First-principles data

Within DFT-LDA, a free-standing 2D crystal of SnHgTeSe (remark: doubtful) is found to have a work function φ of 4.9 eV.

A free-standing 2D crystal of NbSnSe4 was studied in DFT (PBE) (remark: doubtful), where its work function φ equals 5.3 eV.